Computed values

| formula | space group | system | functional | remark | static dielectric constant | expt. |
|---|---|---|---|---|---|---|
| CdB2GeO6 | R-3 | - | DFT-r2SCAN | - | 9.2 | - |
| CsCdTlCl6 | P312 | +0.75% isotropic strain within the (0001) plane | DFT-r2SCAN | - | 6.8 | - |
| Mg6TeS5 | Cm | - | DFT-PBEsol | - | 7.2 | - |
| SrPtTeO6 | P312 | - | DFT-r2SCAN | - | 8.7 | - |
| Nb2O5 | C2/m | +1% uniaxial strain along [001] | DFT-PBEsol | - | 29.5 | unstrained Nb2O5 (amorphous): static permittivity 41.4 (ac value) |
| AgScI4 | I-4 | at 3 GPa | r2SCAN+D3(BJ)-ATM | - | 6.3 | - |
| Ba3NAs | P63/mmc | - | DFT-PBEsol | doubtful | 57.8 | - |
| Cs2AgAuTiS4 | C222 | pressure: 2 GPa | DFT-PBEsol | - | 9.1 | - |
| Zn6TiO8 | Fm-3m | +1.5% strain applied along the [111] axis | DFT-PBEsol | - | 31.8 | - |
| Cs2CaMgAs2 | P-4m2 | - | DFT-PBEsol | - | 12.4 | - |
| Ca6S5Se | C2/m | -3% uniaxial strain along [100], other dimensions held | DFT-r2SCAN | - | 10.4 | - |
| ordered Cd0.25Zn0.75Se0.25Te0.75 | R3m | pressure: 2 GPa | DFT-PBEsol | doubtful | 11.0 | - |
| Al7P4As3 | R3m | - | DFT-PBEsol | - | 10.9 | - |
| rhombohedral KNbO3 | R3m | - | DFT-r2SCAN | - | 33.5 | KNbO3 (perovskite, Amm2): static permittivity 700 (298 K) |
| Rb2CdGeS4 | I-4 | keeping the K2CdGeS4 lattice | DFT-r2SCAN | - | 9.0 | - |
| ilmenite-type ZnTiO3 | - | +1.2% isotropic strain within the (0001) plane | r2SCAN+D3(BJ)-ATM | - | 25.7 | unstrained ZnTiO3 (R-3): static permittivity 19 (microwave dielectric resonator) |